DFT results

Calculations on Ag₆AsO₈Sb in No. 195 with hybrid DFT (HSE06) (remark: doubtful: the cell and its end members may not have kept one structure) yield an alloy formation enthalpy from the P4̄3n parent compounds Ag₃AsO₄ and Ag₃SbO₄ of 4.451 meV per atom.